gaseous B(OMe), name: methoxoboron
functional: B2GP-PLYP-D3(BJ)//ωB97X-D3(BJ)
remark: not checked against measurements
IP_vert: 9.15 eV
adiabatic IE: 8.82 eV

freestanding anatase (I41/amd) TiO2 (100) slab with 8 cation layers, 2×1 in-plane cell, uptake of 10 H2O per face per 72 Å²
functional: one-shot HSE06 on r2SCAN+rVV10 orbitals and geometries
remark: not checked against measurements; some molecules are loosely bound and turn easily; sensitive to the arrangement of H
shift in bulk-based ionization potential from the bare-slab value (averaged over both surfaces): -1.02 eV

O3 adsorbed on β-Si3N4(0001) carrying 6.0 F atoms and 6.0 NH groups per square nanometre, molecular adsorption, coverage 0.67 nm⁻²
functional: r2SCAN+rVV10
remark: the gap nearly closes, so it's sensitive to the cell and method
shortest H···O hydrogen-bond distance (surface N-H donor): 2.22 Å
largest change in O-O bond length on adsorption: 0.011 Å

2H-WSe2 (space group P63/mmc) doped with 2.0×10²¹ cm⁻³ phosphorus occupying 6.25% of the selenium sites, charge-neutral periodic doped supercell of the layered bulk, at the pristine r2SCAN+rVV10 lattice parameters
functional: r2SCAN on r2SCAN+rVV10 geometries
remark: not checked against measurements
spin-orbit-induced change in the band-filling energy E_v − E_F of the undoped host at equivalent rigid-band hole doping: -0.028 eV

gaseous AgI, name: silver monoiodide
functional: PBE0-D3(BJ)//ωB97X-D3(BJ)
remark: includes a large, rough spin-orbit shift
IP_vert: 8.68 eV

monoclinic hafnium(IV) oxide (P21/c), complex of a C-for-O substitution and a N-for-O substitution, charge 0, spin 1/2, on the O site with 4 Hf at a mean 2.20 Å and the O site with 3 Hf at a mean 2.08 Å, about C1 symmetry, nucleus: N with 1 C at 1.46 Å and 4 Hf at 2.09 to 2.55 Å, part of the defect, 1.46 Å from the atom with the most spin
functional: r2SCAN on HSE06 geometries
remark: this charge is never the stable one; in a test radical the isotropic part was over 25% off the all-electron value
isotropic part of the nitrogen-14 hyperfine tensor: 8.73 MHz
¹⁴N anisotropic hyperfine constant b (A∥ = a + 2b): 7.28 MHz

AlCl3 adsorbed on GaN(10-10), with one NH2 on each top Ga and one H on each top N, coverage 1.01 per nm², intact
functional: ωB97M-V//r2SCAN+rVV10
remark: not checked against measurements; counts from the monomer, though the vapour can be largely dimers
E_ad (negative values indicate attraction to the surface): -2.84 eV

the gas-phase dissociative ionization e⁻ + Hf(NEtMe)4 → Hf(NEtMe)3 + NEtMe⁺ (rearranged) + 2 e⁻
functional: PBE0-D3(BJ)//ωB97X-D3(BJ)
remark: not checked against measurements
thermochemical reaction threshold ΔE(0 K): 9.21 eV

zincblende carborundum, complex of a Si vacancy and a H interstitial defect, 3C polytype, charge -1, spin 1, about C3v symmetry, nucleus: Si with 4 C at 1.83 to 1.91 Å, 1.83 Å from the atom with the most spin, mean of 6 alike
functional: hybrid DFT (HSE06)
remark: the isotropic part lacks core polarization
weakest principal silicon-29 hyperfine coupling: 10.3 MHz
intermediate-magnitude principal value of the ²⁹Si hyperfine tensor: 11.2 MHz
²⁹Si A-tensor eigenvalue of greatest magnitude: 12.0 MHz

dissociation step cyclo[CH(O)CHCHCHCHCH]_ads → C6H6_ads + O_ads on the Ru(0001) slab
functional: optB88-vdW//rev-vdW-DF2
remark: not checked against measurements
reaction energy relative to isolated adsorbed species, without coadsorbate interactions: -1.32 eV

low-density a-InGaZnO4 (ρ = 4.75 g/cm³), nearest metal to an H on metal at interstitial H (charge -1)
functional: HSE06 ΔSCF on r2SCAN geometries
remark: not checked against measurements; a learned potential made the glass; most sites include a lasting rearrangement of the glass; most sites probably have a lower form
1σ of the Zn 2p CLS (N = 7 sites with Zn as that atom): 0.45 eV

amorphous In-Ga mixed oxide with a molar In-to-Ga ratio of 1:5, Ga atom (bonded to 5 O; 2.39 Å from the defect) at an O vacancy holding two H (charge +2; as one H on metal and a hydroxyl; the missing O was bonded to 1 In and 3 Ga; nearest metals Ga at 1.9 Å, Ga at 2.2 Å, Ga at 2.3 Å, In at 2.5 Å and Ga at 3.6 Å)
functional: HSE06 on r2SCAN geometries
remark: such values missed their lab check; a learned potential made the glass
NQCC C_Q for Ga-71: -30.7 MHz

Zn solute at the Σ9(221)[1-10] STGB in fcc Cu, energetically preferred site, 0.77 nm² of boundary area per solute atom
functional: DFT (r2SCAN)
minimum Zn-Cu distance from the solute: 2.49 Å
Bader charge of the Zn solute: 0.24 e
Voronoi polyhedral volume of the Zn solute atom: 12.4 Å3

short-circuited CoSi2/o-HfO2/CoSi2 heterostructure (polar Pca2_1 phase, Si-terminated electrodes, all layers (111)-oriented), film thickness 6 cation planes, fluorite-structured CoSi2 strained in-plane to match the film, atomically sharp interfaces, single-domain state, P measured from cubic fluorite
functional: r2SCAN+rVV10
remark: not checked against measurements
bulk ⟨Δz⟩ (mean out-of-plane polar cation–anion offset): 0.17 Å

a 4-atom Pt cluster on Si(111), with one CH3 on each top Si atom, lowest form found, unreacted with the surface
functional: HSE06+D3(BJ)//r2SCAN+rVV10
remark: the same calculation in r2SCAN+rVV10 missed its lab check; includes a reaction with the surface; rests on an intact structure that is metastable against reacting with the surface
binding energy per atom relative to isolated adatoms (positive = bound): -0.85 eV

Ruddlesden-Popper Sr3Ti2O7 with 2 Al for Ti and 1 O vacancy in 2 formula units, lowest arrangement found, stress-free, space group Cmmm, the ideal Ruddlesden-Popper cell's axes a ≤ b
functional: PBEsol on r2SCAN+rVV10 geometries
remark: this method missed its lab check
optical dielectric constant ε_opt (E ∥ a): 4.44
ε_∞ (E ∥ b): 4.44
optical permittivity ε_∞ along c: 4.52

amorphous In-Zn oxide (In:Zn = 2:1), H atom (neighbours Zn at 1.74 Å (which has 4 O), In at 1.89 Å (4 O); nearest O at 2.73 and 2.82 Å) at an O vacancy holding one H (charge +1; as H on metal; the missing O was bonded to 2 In and 2 Zn; nearest metals In at 2.1 Å, Zn at 2.2 Å, Zn at 2.6 Å, In at 2.6 Å and Zn at 3.3 Å)
functional: LAK on r2SCAN geometries
remark: such values missed their lab check, which had only other elements; a learned potential made the glass
²H quadrupole coupling constant C_Q: 0.065 MHz
asymmetry parameter of the nuclear quadrupole interaction: 0.16

gaseous Te(NH2)(NEtMe), name: amido(ethylmethylamido)tellurium
functional: ωB97M-V//ωB97X-D3(BJ)
remark: not checked against measurements
IP_vert: 7.99 eV
electron affinity (adiabatic): 0.29 eV
anion vertical electron detachment energy (VEDE): 1.72 eV

gas-phase ligand exchange SiHCl3 + Al(N(CH3)2)3 → SiHCl2N(CH3)2 + Al(N(CH3)2)2Cl
functional: ωB97X-D3(BJ)
r(Si–Cl) of the reacting bond in the first reactant: 2.03 Å
Mayer bond order of the reacting Si-Cl bond in the first reactant: 1.22
first reactant's Hirshfeld charge on silicon: 0.35 e
R_Al–N (reacting bond in reactant 2): 1.78 Å
MBO of the reacting Al–N bond in reactant 2: 1.11
charge on the aluminum centre in the second reactant by Hirshfeld partitioning: 0.58 e

c-boron monoarsenide, Si-for-B substitution
functional: hybrid DFT (HSE06)
nearest-neighbour Si–As distance, charge state +1: 2.26 Å
displacement of Si from the lattice site in charge state +1: 0.02 Å

aluminium nitride (AlN), Ga interstitial defect, in the lowest-lying minimum on its diffusion path
functional: DFT (r2SCAN)
remark: a rival form or path lies close; not checked against measurements
relaxation volume for q = +3, E_F at the VBM: 11.9 Å3
trace of the relaxation volume tensor for q = +3, E_F at the CBM: 32.1 Å3

wurtzite-type GaN containing Si at 12.5% of cation sites and charge-balancing cation vacancies at 4.17% of cation sites, unstressed, disorder represented by a single Ga40Si6N48 quasirandom cell
functional: DFT (PBEsol)
remark: not checked against measurements
electromechanical coupling coefficient k_t²: 1.8 %

alpha-quartz germanium(IV) oxide (P3121), Ti interstitial defect
functional: DFT (r2SCAN)
Bader charge on Ti for defect charge state q = +4: 2.35 e
Bader charge on Ti for defect charge state q = +2: 2.30 e
Bader charge on Ti for defect charge state q = +1: 2.01 e
Bader charge on Ti for defect charge state q = 0: 2.31 e

a-Si2N2O, reaction Si-O + H2 → Si-H + H-O of one molecule with one Si-O bond, attack on Si bonded to 1 O and 3 N, cleaving one 1.64 Å bond to O that bridges 2 Si at 115°, site chosen for low TS energy
functional: rev-vdW-DF2 on r2SCAN+rVV10 geometries
remark: the same calculation in r2SCAN+rVV10 missed its lab check on reaction energies; a learned potential made the glass; the attacked bond doesn't fully break
reaction energy ΔE referenced to the isolated molecule and the bare glass, negative if favorable: 1.04 eV